MnAuNbS4 (P3m1) | HSE06+D3 | volume: 17.8 A^3/atom
GeWTe3 (P4/nmm) | r2SCAN+rVV10 | net spin moment: 0.00 Bohr magnetons per atom
PtInS4 (R-3m) | r2SCAN+rVV10 | formation enthalpy: -0.35 eV per atom
Ni2Pd6Te (Cmmm) | DFT-PBEsol | shear modulus μ: 55 GPa | elastic modulus (E): 149 GPa
MgMoN2 (P63/mmc) | the RPA on formation and cohesion (on r2SCAN's orbitals) | energy of formation from the elements within the RPA: -0.96 eV per atom | RPA cohesive energy: 5.27 eV per atom
ordered Ga0.5Al1.5O3 (I41/amd) | r2SCAN+rVV10 | volume: 9.2 A^3/atom
magnesioferrite (magnesium ferrite) | DFT (r2SCAN) | formation enthalpy: -2.00 eV per atom; vs measured: formation enthalpy -341.4 kcal/mol (298 K)
Mg2MnVO4 (I-4m2) | r2SCAN+U | calculated Eg^dir: 2.21 eV